Relaxed structures from a DFT study of these cases:
- MoCl5 adsorbed on a full inhibitor layer of butanethiol (bound by BuSH + OH* → C4H9S* + H2O; 5.8 per nm²) on hydroxylated hexagonal La2O3(0001), with 10.0 OH per nm²
- the reaction [C4H9S]* + MoCl5 → Cl* + [C4H9S]MoCl4 at a full inhibitor layer of butanethiol (bound by BuSH + OH* → C4H9S* + H2O; 5.8 per nm²) on hydroxylated hexagonal La2O3(0001), with 10.0 OH per nm²
- the reaction MoCl5 → MoCl4* + Cl* at a full inhibitor layer of butanethiol (bound by BuSH + OH* → C4H9S* + H2O; 5.8 per nm²) on hydroxylated hexagonal La2O3(0001), with 10.0 OH per nm²
- the reaction O-H* + MoCl5 → O-MoCl4* + HCl at a full inhibitor layer of butanethiol (bound by BuSH + OH* → C4H9S* + H2O; 5.8 per nm²) on hydroxylated hexagonal La2O3(0001), with 10.0 OH per nm²
- MoCl5 adsorbed on a full inhibitor layer of butanethiol (bound by BuSH + OH* → C4H9S* + H2O; 5.8 per nm²), less one molecule per cell, on hydroxylated hexagonal La2O3(0001), with 10.0 OH per nm²
- the reaction [C4H9S]* + MoCl5 → Cl* + [C4H9S]MoCl4 at a full inhibitor layer of butanethiol (bound by BuSH + OH* → C4H9S* + H2O; 5.8 per nm²), less one molecule per cell, on hydroxylated hexagonal La2O3(0001), with 10.0 OH per nm²
- the reaction O-H* + MoCl5 → O-MoCl4* + HCl at a full inhibitor layer of butanethiol (bound by BuSH + OH* → C4H9S* + H2O; 5.8 per nm²), less one molecule per cell, on hydroxylated hexagonal La2O3(0001), with 10.0 OH per nm²
- the reaction MoCl5 → MoCl4* + Cl* at a full inhibitor layer of butanethiol (bound by BuSH + OH* → C4H9S* + H2O; 5.8 per nm²), less one molecule per cell, on hydroxylated hexagonal La2O3(0001), with 10.0 OH per nm²

They can include metastable forms and reference structures, such as a clean host or a free molecule. Learned potentials proposed many of the starting structures, and made any amorphous part.

A slab (C20ClH51La36O54S5), relaxed in r2SCAN+rVV10 with the first 45 atoms held:
167
Lattice="11.7859 0 0 -5.893 10.2069 0 0 0 35" pbc="T T F"
O 1.963 1.134 6
O 5.891 1.134 6
O 9.82 1.134 6
O -0.001 4.536 6
O 3.927 4.536 6
O 7.856 4.536 6
O -1.966 7.938 6
O 1.963 7.938 6
O 5.891 7.938 6
La -0.001 2.267 6.603
La 3.928 2.267 6.603
La 7.856 2.267 6.603
La -1.965 5.67 6.603
La 1.963 5.67 6.603
La 5.892 5.67 6.603
La -3.93 9.072 6.603
La -0.001 9.072 6.603
La 3.928 9.072 6.603
O 3.926 0 8.106
O 7.855 0 8.106
O 11.784 0 8.106
O 1.962 3.402 8.106
O 5.891 3.402 8.106
O 9.82 3.402 8.106
O -0.002 6.805 8.106
O 3.926 6.805 8.106
O 7.855 6.805 8.106
La 1.96 1.131 9.585
La 5.888 1.131 9.585
La 9.817 1.131 9.585
La -0.005 4.533 9.585
La 3.924 4.533 9.585
La 7.853 4.533 9.585
La -1.969 7.936 9.585
La 1.96 7.936 9.585
La 5.888 7.936 9.585
O -0.004 2.265 10.241
O 3.924 2.265 10.241
O 7.853 2.265 10.241
O -1.968 5.668 10.241
O 1.96 5.668 10.241
O 5.889 5.668 10.241
O -3.933 9.07 10.241
O -0.004 9.07 10.241
O 3.924 9.07 10.241
O 5.902 1.05 11.993
O 1.891 1.216 12.029
O 9.868 1.17 12.003
O 5.889 7.938 11.964
O 4.019 4.582 12.075
O 7.796 4.563 12.122
O 1.899 7.848 12.154
O -1.952 7.886 12.191
O -0.006 4.559 12.264
La 3.937 2.22 12.708
La 7.877 2.192 12.715
La -0.003 9.089 12.657
La 3.942 9.103 12.708
La -4.004 9.16 12.72
La -0.026 2.223 12.809
La -2.045 5.604 12.754
La 2.063 5.585 12.756
La 5.899 5.796 12.751
O 5.713 10.015 14.144
O 3.552 0.228 14.339
O 5.941 2.629 14.268
O 8.236 0.036 14.359
O 9.277 3.182 14.371
O 2.709 3.335 14.39
O 4.044 7.187 14.386
O -4.138 7.453 14.402
H 5.899 3.526 14.688
O -0.03 8.741 15.009
O 1.652 5.865 15.142
O 5.987 5.103 15.183
O -1.835 5.814 15.164
O 0.121 2.516 15.299
La -2.15 8.083 15.725
La 2.07 8.058 15.725
La 10 1.212 15.763
La 5.843 8 15.765
La 5.84 0.8 15.926
La 2.163 1.47 15.902
La 8.087 4.464 15.932
La 3.787 4.779 15.89
La -0.033 4.687 16.133
O 7.728 2.123 16.613
O 4.357 2.553 16.671
O 3.613 9.395 16.948
O -5.378 10.126 16.892
O -2.165 10.045 17.117
H 7.641 1.992 17.573
H 4.46 2.407 17.625
S -3.897 6.847 17.739
S 0.007 7.372 17.676
H -5.284 10.013 17.845
H 3.842 9.137 17.85
S -1.674 3.324 18.041
S 4.218 6.808 18.019
H -1.804 10.08 18.015
S 1.939 3.881 18.109
H 4.666 4.431 18.378
H 2.482 1.571 18.676
H 0.725 1.913 18.735
H 6.053 5.461 18.754
Cl 6.023 0.914 18.852
C 4.969 5.371 18.862
C 1.717 2.3 18.993
C -4.064 7.732 19.334
H -3.396 8.597 19.283
H 8.308 2.471 19.421
C -0.287 7.067 19.448
H 6.691 8.096 19.393
C 8.993 3.321 19.489
H 8.399 4.239 19.455
H -0.747 6.078 19.529
H -1.017 7.813 19.776
H 1.688 6.409 19.94
H 1.425 8.131 20.18
C 4.58 5.267 20.326
C 0.963 7.145 20.3
H 3.492 5.172 20.401
H -2.784 6.376 20.408
C 1.82 2.46 20.501
H 4.949 3.15 20.501
C -3.744 6.881 20.552
H 7.286 6.098 20.659
H 2.316 0.398 20.829
H 10.411 2.346 20.767
H 2.805 2.861 20.755
H 1.081 3.199 20.831
C 9.782 3.244 20.786
H -1.318 4.098 20.845
H 6.34 4.134 20.833
H 4.851 6.199 20.837
H 0.604 0.75 20.986
C 5.258 4.078 20.995
C 1.605 1.134 21.221
H -2.91 8.482 21.717
C 0.635 6.896 21.77
C -3.69 7.72 21.825
H 8.172 2.387 21.927
H 0.133 5.925 21.868
H -4.635 8.263 21.945
C 8.881 3.217 22.015
H 8.28 4.131 22.042
H -0.087 7.649 22.11
H 2.57 6.136 22.384
C 4.97 4.002 22.487
H 2.393 7.878 22.571
C 1.775 1.256 22.728
H 3.898 3.907 22.678
C 1.868 6.924 22.664
H 5.469 3.147 22.948
H 2.792 1.568 22.977
H 5.31 4.907 22.999
H -2.468 6.339 22.962
H 1.09 2.001 23.14
C -3.413 6.879 23.064
H 1.583 0.307 23.233
H 7.584 6.139 23.222
H 10.252 2.162 23.321
C 9.679 3.092 23.305
H -1.396 3.918 23.406
H 1.608 6.785 23.715
H -3.349 7.497 23.961
H 9.031 3.101 24.183

A molecule (C4Cl4H9MoS, net moment 1 μB), relaxed in r2SCAN+rVV10:
19
C4Cl4H9MoS
C -0.262 -2.014 1.771
C 0.654 -0.855 1.399
C -0.076 0.465 1.17
C -1.165 0.427 0.105
S -0.578 -0.177 -1.517
H -0.884 -1.763 2.634
H -0.926 -2.288 0.949
H 0.316 -2.903 2.025
H 1.23 -1.113 0.504
H 1.387 -0.699 2.195
H -0.564 0.78 2.1
H 0.64 1.248 0.912
H -1.619 1.405 -0.039
H -1.948 -0.29 0.361
Mo 0.574 1.323 -2.709
Cl 0.137 3.053 -1.222
Cl 0.97 -0.395 -4.211
Cl -0.644 2.407 -4.27
Cl 2.756 1.388 -2.155
